crystal  symmetry  system  functional  remark  result
zinc-blende Si<sub>0.5</sub>Ge<sub>0.5</sub>  -  Ga–vacancy defect pair (Ga<sub>Si</sub>–v<sub>Si</sub>), an ordered alloy, net spin 1 μB at charge -2 and 0 μB at charge -3  HISS  the same atoms are lower as another defect; the pair isn't bound at some charges; such values missed their lab check  relaxation energy in charge state -2, from the equilibrium geometry of charge state -3 0.16 eV; electron–phonon coupling strength (Huang–Rhys factor) in charge state -2, from the geometry of charge state -3 10; accepting-mode phonon energy ħΩ for charge state -2, along the -2/-3 configuration coordinate 15 meV; relaxation energy in charge state -3, from the equilibrium geometry of charge state -2 0.16 eV; electron–phonon coupling strength (Huang–Rhys factor) in charge state -3, from the geometry of charge state -2 10; accepting-mode phonon energy ħΩ for charge state -3, along the -2/-3 configuration coordinate 15 meV
α-quartz silicon dioxide  -  interstitial Fe (Fe<sub>i</sub>), net spin 4 μB at charge 0 and 3 μB at charge -1  DFT (r2SCAN)  the spin is unsure; such values missed their lab check  relaxation energy in charge state 0, from the equilibrium geometry of charge state -1 1.53 eV; relaxation energy in charge state -1, from the equilibrium geometry of charge state 0 1.08 eV
hafnium orthosilicate  I4<sub>1</sub>/amd, No. 141  P incorporated on the Si sublattice (P<sub>Si</sub>), net spin 1 μB at charge -4 and 0 μB at charge -5  DFT (r2SCAN)  it has rearranged away from the named sites; one charge is never the lowest (negative U); an unsure charge correction; such values missed their lab check  relaxation energy in charge state -4, from the equilibrium geometry of charge state -5 1.81 eV; relaxation energy in charge state -5, from the equilibrium geometry of charge state -4 1.61 eV
beta-trisilicon tetranitride  -  Sb incorporated on the N sublattice (Sb<sub>N</sub>), on the N site with 3 Si neighbours at a mean 1.74 Å, net spin 0 μB at charge +2 and 1 μB at charge +1, in a metastable form at charge +2  hybrid DFT (HSE06)  it has rearranged away from the named sites; one charge is never the lowest (negative U); such values missed their lab check  relaxation energy in charge state +2, from the equilibrium geometry of charge state +1 1.27 eV; electron–phonon coupling strength (Huang–Rhys factor) in charge state +2, from the geometry of charge state +1 30; accepting-mode phonon energy ħΩ for charge state +2, along the +2/+1 configuration coordinate 37 meV; relaxation energy in charge state +1, from the equilibrium geometry of charge state +2 1.19 eV; electron–phonon coupling strength (Huang–Rhys factor) in charge state +1, from the geometry of charge state +2 29; accepting-mode phonon energy ħΩ for charge state +1, along the +2/+1 configuration coordinate 35 meV